| Compound | System | Theory | Remark | Migration barrier of the Ge vacancy (along [1-10]) [eV] | Migration barrier of the Ge vacancy (along [11-4]) [eV] | Migration barrier of the Ge self-interstitial (along [1-10]) [eV] | Migration barrier of the Ge self-interstitial (along [11-4]) [eV] |
|---|---|---|---|---|---|---|---|
| Ge self-diffusion along the Σ9 (221)[1-10] symmetric tilt grain boundary in diamond-cubic Ge | Q = 0 | HSE06 | not checked against measurements | 0.44 | 0.70 | 0.51 | 1.18 |